DFT results

Within DD-PBE0 on HSE06 geometries, Tc_Ti in tetragonal SrTiO3 (No. 140) (charge 0, spin 3/2, about C1 symmetry, nucleus: Tc with 6 O at 1.97 to 2.00 Å, part of the defect and with the most spin) (remark: transition-metal guests' couplings missed their lab check; some of the distortion may be the host's own; the orbital term is left out, and may be large) is found to have an isotropic ⁹⁹Tc hyperfine coupling a of -314 MHz and a technetium-99 anisotropic hyperfine coupling b (A∥ = a + 2b) of 0.31 MHz.
Within DFT-HSE06, Tc_Al in AlN (charge +2, spin 1, about C3v symmetry, nucleus: Tc with 4 N at 1.89 to 1.94 Å, part of the defect and with the most spin) (remark: transition-metal guests' couplings missed their lab check; the orbital term is left out, and may be large) is found to have an isotropic ⁹⁹Tc hyperfine coupling a of -270 MHz and a technetium-99 anisotropic hyperfine coupling b (A∥ = a + 2b) of 25.7 MHz.
Tc on Si's site in β-Si3N4 (P63/m) (charge 0, spin 1/2, about Cs symmetry, nucleus: Tc with 4 N at 1.87 to 2.02 Å, part of the defect and with the most spin) was studied in r2SCAN on HSE06 geometries (remark: transition-metal guests' couplings missed their lab check; the orbital term is left out, and may be large), where its isotropic ⁹⁹Tc hyperfine coupling a equals -303 MHz and its technetium-99 anisotropic hyperfine coupling b (A∥ = a + 2b) equals -115 MHz.
Tc on Zr's site in monoclinic ZrO2 (P21/c) (charge 0, spin 3/2, about C1 symmetry, nucleus: Tc with 6 O at 1.94 to 2.16 Å, part of the defect and with the most spin) was studied in DD-PBE0 on HSE06 geometries (remark: transition-metal guests' couplings missed their lab check; the orbital term is left out, and may be large), where its isotropic ⁹⁹Tc hyperfine coupling a equals -339 MHz and its technetium-99 anisotropic hyperfine coupling b (A∥ = a + 2b) equals 7.96 MHz.
A substitutional Tc impurity at the Zn site in wurtzite zinc(II) oxide (charge +2, spin 1/2, about Cs symmetry, nucleus: Tc with 5 O at 1.84 to 2.15 Å, part of the defect and with the most spin) was studied in PBEsol on HSE06 geometries (remark: transition-metal guests' couplings missed their lab check; the ground state is unsure; the orbital term is left out, and may be large), where its isotropic ⁹⁹Tc hyperfine coupling a equals -243 MHz and its technetium-99 anisotropic hyperfine coupling b (A∥ = a + 2b) equals -119 MHz.